Formula, Symmetry, Case, Theory, Remark, Result, lab value
NiAs-type chromium(II) telluride, -, "(11-20)-oriented surface, slab thickness = 8.1 Å", HSE06, -, largest atomic spin magnetic moment 4.002 μB, -
Sc3InAlN5, I4mm, "C substituting for N (next to 4 In and 2 Sc), 20% C", PBEsol, -, cell length a 3.138 Å; c-axis lattice parameter 22.86 Å; average distance from the dopant site to its 6 nearest neighbors 2.304 Å; change in cell volume per atom 2.459 %, -
Sn5SiGe6, P31m, "neutral Sn-site vacancy (site 1 of 2), supercell of 36 atoms", r2SCAN, -, mean radial displacement of the defect's first coordination shell (positive outward) -0.409 Å; maximum host-atom displacement 0.473 Å, -
NiPS4, C2/m, -, HSE06, -, calculated E_gap 0.00 eV, -
ZrTi2N3, I4/mmm, "(110)-oriented surface, slab thickness = 4.4 Å", LDA, -, "near-Fermi-level density of states (DOS, window half-width ≈ 0.2 eV) 0.496 states/eV per atom", -
LiHg3, P63/mmc, "(0001)-oriented surface, slab thickness = 4.7 Å", WC, -, "near-Fermi-level density of states (DOS, window half-width ≈ 0.2 eV) 0.410 states/eV per atom", -
WMoSTe3, P3m1, "neutral S vacancy, 24-atom cell", HSE06, "doubtful: the step to a band edge, which was taken from another method's bands, may not hold here", calculated energy gap between occupied and unoccupied states 0.000 eV, -
Sn3ZnO4, I4mm, -, PBE+D3(BJ), -, V/N 17.1 A^3/atom, -
tellurium(IV) oxide, P212121, -, HSE06@PBE, -, calculated E_gap 4.09 eV, "TeO2 (α, P41212): optical gap 3.75 eV"
Cd8S7Se, Cmmm, "Br replacing S (site 2 of 3), 1/14 substitution", r2SCAN, -, cell length a 7.809 Å; b-axis lattice constant 22.12 Å; c-axis lattice parameter 3.901 Å; average distance from the dopant site to its 6 nearest neighbors 2.902 Å; change in cell volume per atom 1.761 %, -
cinnabar-type HgSe, P3121, "neutral Hg vacancy, 24-atom cell", PBEsol, -, mean radial displacement of the defect's first coordination shell (positive outward) 0.121 Å; maximum host-atom displacement 0.310 Å, -
LaPd2Pt3, Cmmm, -, PBEsol, -, average distance from Pt to its 6 nearest neighbors 2.676 Å, -